crystal & symmetry & functional & remark & In₃S₄–Ga₃S₄ mixing energy (R-3m endmembers as reference) [meV/atom] \\
\hline
indium gallium sulfide (InGa₂S₄) & Pm & DFT-LDA & doubtful: it includes the strain energy of another functional's geometry & 23.48 \\